[DFT (PBEsol)] hexagonal GaN, (10-10) facet, 8.3 Å thick film: surface energy = 1.75 J/m²